DFT results

formula; case; functional; remark; Morse-corrected vibrational frequency [1/cm]
α-cristobalite SiO2(101) with 4.9 single silanols per nm²; band of the O-H stretch of weakly hydrogen-bonded OH bonded to Si (one mode per cell) at the reacting site before the step Si-O-H* + HfCl4 → Si-O-HfCl3* + HCl (earlier: SiCl4 binds at O-H and loses Cl as HCl, then H2O replaces the grafted group's Cl with OH, releasing HCl (three times)), 1.6 nm² cell; r²SCAN+rVV10; "such values missed their lab check in r2SCAN+rVV10; rough for a hydrogen-bonded group"; 3565